{"compound": "gas-phase dissociative ionization e⁻ + GeMe2 → GeMe + CH3⁺ + 2 e⁻", "method": "ωB97M-V//ωB97X-D3(BJ)", "remark": "not checked against measurements; a structure keeps a stray imaginary mode", "thermochemical threshold energy at 0 K [eV]": 12.46}
{"compound": "the gas-phase dissociative ionization e⁻ + TiCp(OMe)3 → Ti(OMe)3⁺ + Cp + 2 e⁻", "method": "ωB97M-V//ωB97X-D3(BJ)", "remark": "not checked against measurements", "thermochemical threshold energy at 0 K [eV]": 9.60}
{"compound": "Pb⁻ production from gas-phase PbF by electron attachment with F atom loss", "method": "ωB97M-V//ωB97X-D3(BJ)", "remark": "not checked against measurements", "thermochemical threshold energy at 0 K [eV]": 3.71}
{"compound": "gas-phase dissociative electron attachment e⁻ + MgH(OMe) → Mg(OMe)⁻ + H", "method": "r2SCAN-D4//ωB97X-D3(BJ)", "remark": "not checked against measurements", "thermochemical threshold energy at 0 K [eV]": 1.75}